Simulation summary

When copper [Fm-3m, no. 225] ([111] tensile test under a steady hydrostatic tensile preload of 2 GPa, otherwise free to deform, stress and strain zeroed after preloading) is calculated with DFT (PBEsol) (remark: past the first instability in r2SCAN), the true stress at 27.5% elongation is 23.1 GPa. We ran RPBE on strontium titanate [Pm-3m, no. 221] (cubic perovskite structure, in tension along [111], other stresses relaxed) (remark: in r2SCAN the structure is unstable, or nearly so, even before it's strained) and found that its true stress at 45% elongation is 50.5 GPa, its true stress at 47.5% elongation is 50.3 GPa, its true stress at 50% elongation is 50.0 GPa and its true stress at 52.5% elongation is 49.4 GPa. When indium phosphide [F-43m, no. 216] (tensile loading in the [100] direction, uniaxial stress state) is calculated with r2SCAN meta-GGA, the true stress at 30% elongation is 19.9 GPa, the true stress at 32.5% elongation is 20.4 GPa, the true stress at 35% elongation is 20.6 GPa, the true stress at 37.5% elongation is 20.2 GPa and the true stress at 40% elongation is 19.3 GPa. We ran DFT (PBEsol) on In [I4/mmm] (body-centred tetragonal structure, in tension along [100], other stresses relaxed) (remark: in r2SCAN the structure is unstable, or nearly so, even before it's strained; so low a stress is rough, and there may be a later peak; the structure may change to another form before the highest stress) and found that its true stress at 1.38% elongation is 0.13 GPa, its true stress at 1.75% elongation is 0.15 GPa, its true stress at 1.94% elongation is 0.14 GPa and its true stress at 2.1% elongation is 0.17 GPa.